DFT results

[12̄10]-tilt (101̄1) symmetric grain boundary in hexagonal close-packed zirconium / r2SCAN (remark: not checked against measurements) / single-crystal cleavage work parallel to the boundary planes: 3.40 J/m2
Σ3 (771)_1/(113)_2 ATGB (rotation axis [11̄0]) in diamond-cubic C / r2SCAN (remark: not checked against measurements) / single-crystal cleavage work parallel to the boundary planes: 11.54 J/m2
Σ3 (775̄)_1/(1̄ 1̄ 11)_2 ATGB (rotation axis [11̄0]) in diamond-cubic Si / r2SCAN (remark: not checked against measurements) / single-crystal cleavage work parallel to the boundary planes: 3.57 J/m2
[12̄10]-tilt (303̄1) symmetric grain boundary in hexagonal close-packed rhenium / r2SCAN (remark: not checked against measurements) / single-crystal cleavage work parallel to the boundary planes: 6.66 J/m2
rutile TiO₂ STGB with boundary plane (201) and tilt axis [010] / r2SCAN (remark: not checked against measurements) / single-crystal cleavage work parallel to the boundary planes: 2.29 J/m2